r2SCAN+rVV10 gives fcc Al (100) grown on fcc Th (100) an interface separation energy of 2.41 J m-2, a shortest interfacial contact distance of 2.93 Å and a contact potential of 0.637 eV.